First-principles data

DFT-HSE06 gives B substituting for N (next to 3 Mo and 3 V) in V3Mo5N8 in P-3m1 (1 in 16) a substitution energy of 1.40 eV. PET-OMat-S (machine-learned potential) gives trigonal HfNi3Zn2 in P-3m1 a ΔH_f of -0.35 eV/atom. DFT-PBEsol gives Zr3TiNi8 in Immm a mean atomic volume of 13.5 Å^3/atom. DFT-PBEsol gives the tetragonal Rh4Zn3Sb (100) surface in I4/mmm (6.5 Å thick film) a density of electronic states g(E) within roughly 0.2 eV on either side of the Fermi level of 0.601 states/eV per atom. mBEEF predicts that a neutral Ba vacancy in Ba2Mg17 in R-3m (38-atom cell) has a density of electronic states g(E) within roughly 0.4 eV on either side of the Fermi level of 0.489 states/eV per atom. DFT-HSE06 predicts that a sheet of Hf2SnS6 has an ionisation energy of 7.31 eV. DFT-r2SCAN gives the tetragonal YNi4Sn6 (100) surface in I-42m (10.1 Å thick film) an E_vac − E_F of 4.37 eV. DFT-HSE06 gives the tetragonal Sc5Ir4In (101) surface in P4/mmm (9.2 Å thick film) a computed bandgap energy of 0.00 eV. DFT-r2SCAN gives a Ga atom occupying a Si lattice site (GaSi) in rhombohedral SiO2 in R-3 (x_Ga = 8.33%) a computed largest energy gap near the Fermi level of 5.931 eV and a computed gap between the highest occupied and lowest unoccupied levels of 0.156 eV. Experiment gives undoped SiO2 (amorphous, fused silica) a band gap of 9.0 eV (298 K). DFT-PBEsol gives the orthorhombic Hf6In5Sb (010) surface in Cmmm (13.2 Å thick film) a surface energy per unit area of 1.41 J m-2. DFT-r2SCAN gives a neutral Ga vacancy in Mg5In4Ga in P4/mmm (40-atom cell) a density of electronic states g(E) within roughly 0.4 eV on either side of the Fermi level of 0.382 states/eV per atom. DFT (LDA) predicts that the tetragonal Sc3Zr (110) surface in P4/mmm (6.8 Å thick film) has a density of electronic states g(E) within roughly 0.2 eV on either side of the Fermi level of 2.177 states/eV per atom. DFT-HSE06 gives the (0001) surface of Fe3Ni in R-3m (5.7 Å film) a computed bandgap energy of 0.00 eV. r2SCAN+SOC predicts that the tetragonal PtAg3 (100) surface in I4/mmm (8.1 Å thick film) has a density of electronic states g(E) within roughly 0.2 eV on either side of the Fermi level of 0.314 states/eV per atom. DFT-r2SCAN gives a Ru atom occupying a Ti lattice site (RuTi) in B11 TiAu in P4/nmm (1/16 substitution) a density of electronic states g(E) within roughly 0.4 eV on either side of the Fermi level of 0.604 states/eV per atom. DFT-HSE06 predicts that a neutral Zn vacancy defect (VZn) (site 3 of 3) in orthorhombic Sr5Zn6 in Cmmm (periodic cell with 33 atoms) has a density of electronic states g(E) within roughly 0.4 eV on either side of the Fermi level of 0.720 states/eV per atom. r2SCAN+D3(BJ)-ATM gives an Y atom occupying a Pd lattice site (YPd) in trigonal Pd2In3 in P-3m1 (1/18 substitution) a density of electronic states g(E) within roughly 0.4 eV on either side of the Fermi level of 0.294 states/eV per atom. DFT-HSE06 predicts that the (110) surface of Ru2Rh2NiAl5 in P4mm (4.2 Å film) has a computed bandgap energy of 0.00 eV. DFT-PBEsol predicts that the tetragonal TiW2 (100) surface in I4/mmm (11.0 Å thick film) has a density of electronic states g(E) within roughly 0.2 eV on either side of the Fermi level of 1.021 states/eV per atom. r2SCAN+rVV10 gives the (100) surface of La2NiAl4Ge2 in I4/mmm (4.2 Å film) a density of electronic states g(E) within roughly 0.2 eV on either side of the Fermi level of 0.558 states/eV per atom. DFT-r2SCAN gives orthorhombic Ba2PdTe in Imma a ΔH_f of -1.23 eV/atom. GAM gives Cd substituting for In in In2Ga4As3Sb3 in P31m (1 in 6) (remark: doubtful: it includes the strain energy of another functional's geometry) a substitution energy of 0.49 eV. DFT-HSE06 gives the (100) surface of Mg8Pd2Sn3 in Cmmm (8.7 Å film) (remark: doubtful: it includes the strain energy of another functional's geometry) a surface energy per unit area of 0.52 J m-2. DFT-PBEsol predicts that Cs2RhF4Cl2 in I4/mmm has an elastic tensor component C44 of 3.81 GPa, a maximum spin magnetic moment on a single atom of 0.600 μ_B, a Poisson's ratio (Hill) of 0.270, a polycrystalline longitudinal sound velocity of 2.132 km s⁻¹, a transverse elastic wave velocity in the polycrystal of 1.196 km s⁻¹ and a Debye temperature from elastic constants of 139.5 K.